formula; symmetry; system; method; remark; result
ZrMn₂Ti₃Nb₃Au₃; Cmm2, No. 35; -; DFT-r2SCAN; -; net spin moment 0.40 μB per atom
MgPt₃; Fmmm, No. 69; -; DFT-r2SCAN; -; "length of lattice vector a 5.580 angstrom; b lattice parameter 5.576 angstrom; length of lattice vector c 7.903 angstrom; crystallographic density Dx 16.47 g/cm3; mean NN distance 2.788 angstrom; Mg–neighbour distance averaged over the 12 closest atoms 2.791 angstrom"
SrMgLaIn; P4mm, No. 99; -; LAK; -; volume per atom 34.6 Å3/atom
InGa₄PSb₄; R3m, No. 160; -; DFT-PBEsol; -; ΔHf -0.09 eV atom⁻¹
Ta2O5; Cmmm; +1.6% biaxial strain in the (010) plane; DFT-PBEsol; doubtful: two programs disagree under PBEsol; minimum optical phonon frequency ω_min at the Γ point (imaginary modes negative) -178.0 1/cm
ZrMoS₄; Pm, No. 6; -; DFT (LDA); -; electronic density of states near the Fermi level (within about 0.4 eV) 0.611 states/eV per atom
NbRuIrCo; Pmmm, No. 47; at 4.5 gigapascals; DFT-r2SCAN; without LO-TO splitting; ω_max(Γ) 216 1/cm
Na₂LiRhH₆; Fm3̄m, No. 225; -; DFT-HSE06; -; calculated VBM–CBM gap 4.23 eV